DFT results

With DFT-r2SCAN, we obtain for a Ga atom (bonded to 5 O; 3.83 Å from the defect) at an O vacancy (charge +2; the missing O was bonded to 2 In, 1 Ga and 1 Zn; nearest metals Ga at 2.1 Å, In at 2.3 Å, Zn at 2.6 Å, In at 3.1 Å and Zn at 3.3 Å) in amorphous oxide with a metal composition of In:Ga:Zn = 1:2:1 (remark: not checked against measurements; a learned potential made the glass; without the cell's charged background, about 0.2 eV higher per unit of positive charge; with the core hole its sign may differ) an initial-state Ga 1s binding-energy shift (relative to its element's mean in the defect-free film) of -0.24 eV and an initial-state Ga 1s binding-energy shift (relative to the same atom without the defect) of -0.18 eV.